wurtzite-phase Al₀.₆₇Sc₀.₃₃N(0001) layer between two molybdenum (110) contacts held at the same potential, 8 cation planes thick, ordered alloy with zigzag chains of the rarer cation, bcc Mo strained to fit the film, abrupt single-domain model, with 1 N added for each outermost cation at its top interface, polarized away from the top interface
functional: RPBE on r2SCAN+rVV10 geometries
remark: not checked against measurements; an electrode reconstructed; includes any change in the interface's reconstruction
energy of the N-enriched interface relative to the stoichiometric one (N₂ reservoir at 0 K, no corrections): -0.13 eV per N added